Computed values

β-Si3N4, O–vacancy complex (O_N–v_N), N sites: CN = 3 to Si, d_avg = 1.73 Å, and CN = 3 to Si, d_avg = 1.74 Å, M = 0 μB (q = 0), 1 μB (q = -1), metastable at q = 0 by hybrid DFT (HSE06) (remark: such values missed their lab check) → relaxation energy (charge 0, from the geometry of charge -1) 0.98 eV, Huang Rhys factor (charge 0, from the geometry of charge -1) 26, effective phonon energy (charge 0, along the 0/-1 configuration coordinate) 31 meV, relaxation energy (charge -1, from the geometry of charge 0) 1.27 eV, Huang Rhys factor (charge -1, from the geometry of charge 0) 33, effective phonon energy (charge -1, along the 0/-1 configuration coordinate) 33 meV
β-Ga2O3, O-site P (P_O), at the O site with 4 Ga neighbors (average distance 2.01 Å), spin moment 0 μB in the +5 charge state and 1 μB in the +4 charge state by DFT (r2SCAN) (remark: it has rearranged away from the named sites; the same atoms are lower as another defect; one charge is never the lowest (negative U); an unsure charge correction; such values missed their lab check) → relaxation energy (charge +5, from the geometry of charge +4) 2.09 eV, Huang Rhys factor (charge +5, from the geometry of charge +4) 38, effective phonon energy (charge +5, along the +5/+4 configuration coordinate) 52 meV, effective phonon energy (charge +4, along the +5/+4 configuration coordinate) 33 meV
wurtzite GaN (P63mc), Li on Ga's site next to interstitial F, net spin 1 μB at charge 0 and 0 μB at charge -1 by DFT (r2SCAN) (remark: the same atoms are lower as another defect; from an extrapolated curve; such values missed their lab check) → relaxation energy (charge 0, from the geometry of charge -1) 0.40 eV, Huang Rhys factor (charge 0, from the geometry of charge -1) 10
HfZrO4 (Pc), vacancy of O next to interstitial H, on the O site with 2 Hf + 1 Zr neighbours at a mean 2.11 Å, net spin 0 μB at charge +3 and 1 μB at charge +2 by DFT (r2SCAN) (remark: one charge is never the lowest (negative U); the pair isn't bound at some charges; such values missed their lab check) → relaxation energy (charge +3, from the geometry of charge +2) 1.13 eV, Huang Rhys factor (charge +3, from the geometry of charge +2) 38, effective phonon energy (charge +3, along the +3/+2 configuration coordinate) 24 meV, relaxation energy (charge +2, from the geometry of charge +3) 1.07 eV, Huang Rhys factor (charge +2, from the geometry of charge +3) 36, effective phonon energy (charge +2, along the +3/+2 configuration coordinate) 24 meV
diamond cubic Si (Fd-3m), Sb on Si's site next to interstitial C, net spin 0 μB at charge +1 and 1 μB at charge 0 by hybrid DFT (HSE06) (remark: such values missed their lab check) → relaxation energy (charge +1, from the geometry of charge 0) 0.18 eV, Huang Rhys factor (charge +1, from the geometry of charge 0) 9.1, effective phonon energy (charge +1, along the +1/0 configuration coordinate) 20 meV, relaxation energy (charge 0, from the geometry of charge +1) 0.11 eV, Huang Rhys factor (charge 0, from the geometry of charge +1) 5.5, effective phonon energy (charge 0, along the +1/0 configuration coordinate) 19 meV
4H-SiC, Al–F complex (Al_Si–F_i), hexagonal Si site, spin moment 0 μB in charge state 0 and 1 μB in charge state -1, metastable in charge state 0 by DD-r2SCAN (remark: a lower electronic state was found; one charge is never the lowest (negative U); such values missed their lab check) → relaxation energy (charge 0, from the geometry of charge -1) 1.86 eV
corundum (Al2O3), Ge–vacancy complex (Ge_Al–v_O), net magnetization 0 μB (q = -1), 1 μB (q = -2) by HISS (remark: such values missed their lab check) → relaxation energy (charge -1, from the geometry of charge -2) 1.49 eV, relaxation energy (charge -2, from the geometry of charge -1) 2.42 eV
wurtzite AlN (P63mc), Re on Al's site, net spin 1 μB at charge -1 and 0 μB at charge -2, in a metastable form at charge -1 by hybrid DFT (HSE06) (remark: such values missed their lab check) → relaxation energy (charge -1, from the geometry of charge -2) 0.84 eV, Huang Rhys factor (charge -1, from the geometry of charge -2) 27, effective phonon energy (charge -1, along the -1/-2 configuration coordinate) 25 meV, relaxation energy (charge -2, from the geometry of charge -1) 0.86 eV, Huang Rhys factor (charge -2, from the geometry of charge -1) 27, effective phonon energy (charge -2, along the -1/-2 configuration coordinate) 26 meV
zincite (ZnO), O-site P (P_O), net magnetization 1 μB (q = +2), 0 μB (q = +1) by DD-r2SCAN (remark: one charge is never the lowest (negative U); such values missed their lab check) → relaxation energy (charge +2, from the geometry of charge +1) 0.94 eV, Huang Rhys factor (charge +2, from the geometry of charge +1) 51, effective phonon energy (charge +2, along the +2/+1 configuration coordinate) 15 meV, relaxation energy (charge +1, from the geometry of charge +2) 0.92 eV, Huang Rhys factor (charge +1, from the geometry of charge +2) 50, effective phonon energy (charge +1, along the +2/+1 configuration coordinate) 15 meV
c-In2O3, In-site Y (Y_In), at the In site with 6 O neighbors (average distance 2.19 Å), spin moment 1 μB in the +1 charge state and 0 μB in the 0 charge state by DD-r2SCAN (remark: from an extrapolated curve; such values missed their lab check) → relaxation energy (charge +1, from the geometry of charge 0) 1.03 eV, Huang Rhys factor (charge +1, from the geometry of charge 0) 35
alpha-quartz SiO2 (P3221), S on O's site next to Sn on Si's site, net spin 1 μB at charge +1 and 0 μB at charge 0 by hybrid DFT (HSE06) (remark: such values missed their lab check) → relaxation energy (charge +1, from the geometry of charge 0) 1.03 eV, Huang Rhys factor (charge +1, from the geometry of charge 0) 42, effective phonon energy (charge +1, along the +1/0 configuration coordinate) 18 meV, relaxation energy (charge 0, from the geometry of charge +1) 1.20 eV, Huang Rhys factor (charge 0, from the geometry of charge +1) 43, effective phonon energy (charge 0, along the +1/0 configuration coordinate) 22 meV
InGaZnO4 (P2/m), N–Zn complex (N_O–Zn_Ga), cation-ordered structure, O site coordinated by 2 Ga + 2 Zn, average distance 1.99 Å, total magnetic moment 2 μB for q = +2 and 1 μB for q = +1, metastable configuration for q = +1 by DFT (r2SCAN) (remark: one charge is never the lowest (negative U); such values missed their lab check) → relaxation energy (charge +2, from the geometry of charge +1) 1.06 eV, Huang Rhys factor (charge +2, from the geometry of charge +1) 32, effective phonon energy (charge +2, along the +2/+1 configuration coordinate) 28 meV, effective phonon energy (charge +1, along the +2/+1 configuration coordinate) 28 meV
ferroelectric orthorhombic HfO2, Hf-site W (W_Hf), net magnetization 0 μB (q = -4), 1 μB (q = -5) by HISS (remark: one charge is never the lowest (negative U); an unsure charge correction; such values missed their lab check) → relaxation energy (charge -4, from the geometry of charge -5) 1.08 eV, Huang Rhys factor (charge -4, from the geometry of charge -5) 35, effective phonon energy (charge -4, along the -4/-5 configuration coordinate) 25 meV, relaxation energy (charge -5, from the geometry of charge -4) 0.96 eV, Huang Rhys factor (charge -5, from the geometry of charge -4) 31, effective phonon energy (charge -5, along the -4/-5 configuration coordinate) 25 meV
diamond (C), substitutional Rh impurity (Rh_C), net magnetization 1 μB (q = 0), 0 μB (q = -1) by hybrid DFT (HSE06) (remark: the spin is unsure; such values missed their lab check) → relaxation energy (charge 0, from the geometry of charge -1) 0.34 eV, Huang Rhys factor (charge 0, from the geometry of charge -1) 13, effective phonon energy (charge 0, along the 0/-1 configuration coordinate) 27 meV, relaxation energy (charge -1, from the geometry of charge 0) 0.26 eV, Huang Rhys factor (charge -1, from the geometry of charge 0) 7.6, effective phonon energy (charge -1, along the 0/-1 configuration coordinate) 34 meV
sinoite (Si2N2O), Si-site Sb (Sb_Si), net magnetization 0 μB (q = -1), 1 μB (q = -2) by DFT (r2SCAN) (remark: one charge is never the lowest (negative U); the same atoms are lower as another defect; such values missed their lab check) → relaxation energy (charge -1, from the geometry of charge -2) 1.67 eV, Huang Rhys factor (charge -1, from the geometry of charge -2) 56, effective phonon energy (charge -1, along the -1/-2 configuration coordinate) 26 meV, relaxation energy (charge -2, from the geometry of charge -1) 1.45 eV, Huang Rhys factor (charge -2, from the geometry of charge -1) 36, effective phonon energy (charge -2, along the -1/-2 configuration coordinate) 36 meV
monoclinic ZrO2, O-site Se (Se_O), at the O site with 3 Zr neighbors (average distance 2.09 Å), spin moment 1 μB in the +1 charge state and 0 μB in the 0 charge state by hybrid DFT (HSE06) (remark: it has rearranged away from the named sites; one charge is never the lowest (negative U); such values missed their lab check) → relaxation energy (charge +1, from the geometry of charge 0) 0.99 eV, Huang Rhys factor (charge +1, from the geometry of charge 0) 30, effective phonon energy (charge +1, along the +1/0 configuration coordinate) 27 meV, relaxation energy (charge 0, from the geometry of charge +1) 1.24 eV, Huang Rhys factor (charge 0, from the geometry of charge +1) 36, effective phonon energy (charge 0, along the +1/0 configuration coordinate) 29 meV
BN (F-43m), B-on-N antisite (B_N), net magnetization 2 μB (q = 0), 1 μB (q = -1) by HISS (remark: the spin is unsure; such values missed their lab check) → relaxation energy (charge 0, from the geometry of charge -1) 0.81 eV, Huang Rhys factor (charge 0, from the geometry of charge -1) 7.1, effective phonon energy (charge 0, along the 0/-1 configuration coordinate) 107 meV, relaxation energy (charge -1, from the geometry of charge 0) 0.88 eV, Huang Rhys factor (charge -1, from the geometry of charge 0) 7.0, effective phonon energy (charge -1, along the 0/-1 configuration coordinate) 121 meV
bixbyite Y2O3, Y-site Si (Si_Y), yttrium site having 6 oxygen neighbours, mean distance 2.28 Å, excess of spin-up over spin-down worth 0 μB at charge -1 and 1 μB at charge -2, charge -1 relaxed to a metastable form by DD-r2SCAN (remark: it has rearranged away from the named sites; such values missed their lab check) → relaxation energy (charge -1, from the geometry of charge -2) 1.10 eV, Huang Rhys factor (charge -1, from the geometry of charge -2) 28, effective phonon energy (charge -1, along the -1/-2 configuration coordinate) 34 meV, relaxation energy (charge -2, from the geometry of charge -1) 1.10 eV, Huang Rhys factor (charge -2, from the geometry of charge -1) 28, effective phonon energy (charge -2, along the -1/-2 configuration coordinate) 34 meV
rutile TiO2 (P42/mnm), Ni on Ti's site, net spin 1 μB at charge -1 and 2 μB at charge -2 by DD-r2SCAN (remark: depends on the cell's size; such values missed their lab check) → relaxation energy (charge -1, from the geometry of charge -2) 0.99 eV, Huang Rhys factor (charge -1, from the geometry of charge -2) 23, effective phonon energy (charge -1, along the -1/-2 configuration coordinate) 36 meV, relaxation energy (charge -2, from the geometry of charge -1) 1.15 eV, Huang Rhys factor (charge -2, from the geometry of charge -1) 27, effective phonon energy (charge -2, along the -1/-2 configuration coordinate) 37 meV